First-principles data

Crystal  Symmetry  Method  Remark  Result
LuBiO$_{3}$  No. 161  r2SCANh  -  magnetic moment per atom 0.00 Bohr magnetons per atom
trichloroisocyanuric acid (C$_{3}$O$_{3}$N$_{3}$Cl$_{3}$)  No. 189  r2SCAN+D4  -  magnetic moment per atom 0.00 Bohr magnetons per atom
ZnNi4O5  R3m  r2SCAN+U  -  formation energy per atom -1.26 eV per atom
EuSi(PO4)2  P-4  r2SCAN  the magnetic order is undecided  maximum on-site magnetic moment 6.73 Bohr magnetons; spontaneous magnetization 0.47 T; lowest energy among non-FM spin configurations, referenced to FM 0.0 meV per magnetic atom